Computed values

zinc blende BN, B-site vacancy, charge 0, spin 3/2, about Td symmetry, nucleus: B with 4 N at 1.56 Å, 2.88 Å from the atom with the most spin, mean of 12 alike | PBEsol on HSE06 geometries | ¹¹B Fermi contact term A_iso: -0.71 MHz | b(¹¹B) (A∥ = a + 2b): 0.28 MHz | ¹¹B quadrupolar coupling constant C_Q: 0.01 MHz | Voronoi spin population of the atom: -0.001 electrons